AsCdNa (space group F-43m) by r2SCAN → modulus of rigidity 27 GPa, elastic modulus (E) 67 GPa
Fe2Ni3 (space group P4/mmm) by r2SCAN → energy released in the reaction with solid sulfur 1.05 eV per S atom, first-step mass gain due to S uptake 11.1 %
(10-14) AlN2Ti surface (space group R-3m) by r2SCAN → surface energy per unit area 1.5 J m⁻²
BaCdS2 (space group Pnma) by r2SCANh → formation energy -1.7 eV atom⁻¹